First-principles data

Within HSE06, a neutral Ge-site vacancy (site 5 of 5) in Ge13Si in R3 (42-atom cell, Si-rich) (remark: doubtful: it includes the strain energy of another functional's geometry) is found to have a ΔE_f of 3.6 eV.
A neutral Si-site vacancy in Ti8PdSi2Sb4 in C2 (30-atom cell, from the pure elements) was studied in PBEsol (remark: doubtful: it relaxed to a cell whose proportions differ from the given one's by over 8%), where its ΔE_f equals 4.3 eV.
Within BEEF-vdW, a neutral Ni-on-B antisite in YNi3AlB in P6/mmm (36-atom cell, from the pure elements) (remark: doubtful: it includes the strain energy of another functional's geometry) is found to have a ΔE_f of 2.2 eV.
A neutral Ga-on-Sb antisite (4-fold site) in Ba2Pd4GaSb3 in P-4m2 (30-atom cell, from the pure elements) was studied in BEEF-vdW (remark: doubtful: it includes the strain energy of another functional's geometry), where its ΔE_f equals 0.1 eV.
A neutral Mo-on-Nb antisite in NbW6Mo in P4/mmm (32-atom cell, from the pure elements) was studied in PET-OMAD-S (machine-learned potential), where its ΔE_f equals 0.2 eV.
Within BEEF-vdW, a neutral P-site vacancy (site 2 of 4) in In5Ga3P4As4 in R3m (48-atom cell, from the pure elements) (remark: doubtful: it includes the strain energy of another functional's geometry) is found to have a ΔE_f of 2.4 eV.
A neutral Sc-site vacancy in Mg4ScZn5 in P4/mmm (40-atom cell, from the pure elements) was studied in PBEsol (remark: doubtful), where its ΔE_f equals 1.6 eV.
A neutral Al-site vacancy in YInAlN3 in P2_1 (36-atom cell, from the pure elements) was studied in MACE-MPA-0 (machine-learned potential), where its ΔE_f equals 7.3 eV.
Within SOGGA, a neutral Ni-on-Co antisite in CoPdNi2 in Cm (36-atom cell, from the pure elements) (remark: doubtful: it includes the strain energy of another functional's geometry) is found to have a ΔE_f of 0.1 eV.
Within HSE06, a neutral Al interstitial in Hf2CoCu3Al2 in P3m1 (32-atom cell, from the pure elements) (remark: doubtful: it includes the strain energy of another functional's geometry) is found to have a ΔE_f of 0.4 eV.
A neutral Pd-on-Pt antisite in Sc2PtPd in P4/mmm (32-atom cell, from the pure elements) was studied in optB88-vdW (remark: doubtful: it includes the strain energy of another functional's geometry), where its ΔE_f equals 0.7 eV.
A neutral S-on-Hg antisite in MgCd2HgS4 in P3m1 (32-atom cell, from the pure elements) was studied in PBEsol, where its ΔE_f equals 1.6 eV.
Within SOGGA, the neutral C interstitial in ZrMnPt2 in P4/mmm (32-atom cell, from the pure elements) (remark: doubtful: it includes the strain energy of another functional's geometry) is found to have a ΔE_f of 1.3 eV.
Within r2SCAN, a neutral Te vacancy (site 3 of 3) in ZrMoSeTe3 in P3m1 (24-atom cell, from the pure elements) (remark: doubtful: it includes the strain energy of another functional's geometry) is found to have a ΔE_f of 1.3 eV.
Within vdW-DF-cx, a neutral Ti-site vacancy in KLaTi2O6 in P4/mmm (40-atom cell, from the pure elements) (remark: doubtful: it includes the strain energy of another functional's geometry) is found to have a ΔE_f of 15.0 eV.
Within PBEsol, the neutral N interstitial in Au12CuIn3 in Amm2 (32-atom cell, from the pure elements) is found to have a ΔE_f of 2.8 eV.
Within PET-OMat-S (machine-learned potential), a neutral Rh-on-Mg antisite (next to 1 Ir, 4 Mg, 3 Rh and 3 Sn) in Mg4IrRhSn2 in P-6m2 (32-atom cell, from the pure elements) is found to have a ΔE_f of 0.2 eV.
Within PBEsol, a neutral Sb-on-Al antisite in Ti10Al3Sb3 in P-62m (32-atom cell, from the pure elements) is found to have a ΔE_f of -0.7 eV.
Within HSE06, the neutral H interstitial in ScIn2GaO6 in Cm (30-atom cell, from the pure elements) (remark: doubtful: it includes the strain energy of another functional's geometry) is found to have a ΔE_f of 1.0 eV.
Within r2SCAN, a neutral Al-on-Ta antisite in Mg2TaAlB8 in P6/mmm (48-atom cell, from the pure elements) is found to have a ΔE_f of 2.2 eV.
A neutral Te-site vacancy (site 3 of 4) in Zr2TaNbTe8 in P-3m1 (36-atom cell, from the pure elements) was studied in rVV10 (remark: doubtful: a reported test of magnetic order or of stability may not show what is said of it), where its ΔE_f equals 2.4 eV.
Within SOGGA, a neutral Ir vacancy in IrRhNiAl3 in P3m1 (36-atom cell, from the pure elements) is found to have a ΔE_f of 1.6 eV.
A neutral Se-on-Te antisite (next to 2 Mo and 1 W) in a sheet of WMo2Se3Te3 (27-atom cell, from the pure elements) was studied in LDA (remark: doubtful: it includes the strain energy of another functional's geometry), where its ΔE_f equals -0.6 eV.
Within PBEsol, a neutral Cu-site vacancy (next to 10 Cu and 2 Si) in Cu5Si in P-62m (36-atom cell, Si-rich) is found to have a ΔE_f of 0.9 eV.
A neutral Sr-site vacancy in SrRhGe2Si in I4mm (45-atom cell, from the pure elements) was studied in HSE06 (remark: doubtful: it includes the strain energy of another functional's geometry), where its ΔE_f equals 3.9 eV.
A neutral Ga-site vacancy (site 2 of 3) in In3Ga5P8 in Amm2 (32-atom cell, from the pure elements) was studied in r2SCAN, where its ΔE_f equals 4.6 eV.
Within MACE-MPA-0 (machine-learned potential), a neutral N interstitial in CaGa2SiN4 in I-42m (32-atom cell, from the pure elements) is found to have a ΔE_f of 2.7 eV.
A neutral Zn-site vacancy in V2ZnN in R-3m (28-atom cell, from the pure elements) was studied in HSE06 (remark: doubtful: it includes the strain energy of another functional's geometry), where its ΔE_f equals 2.0 eV.
Within LDA, a neutral Mo-site vacancy (site 1 of 2) in Ta2Mo2Se5Te3 in P1 (24-atom cell, from the pure elements) (remark: doubtful: it includes the strain energy of another functional's geometry) is found to have a ΔE_f of 3.6 eV.
Within r2SCAN, a neutral Ag-site vacancy (site 4 of 5) in NiAg5Cu6Sn4 in Pm (32-atom cell, from the pure elements) (remark: doubtful: it includes the strain energy of another functional's geometry) is found to have a ΔE_f of 0.0 eV.
A neutral S-on-Cu antisite in FrCu3S2 in P-3m1 (36-atom cell, from the pure elements) was studied in HSE06 (remark: doubtful: it includes the strain energy of another functional's geometry), where its ΔE_f equals 2.3 eV.
A neutral B-on-P antisite in Ga3BN3P in P3m1 (32-atom cell, from the pure elements) was studied in r2SCAN (remark: doubtful), where its ΔE_f equals 3.1 eV.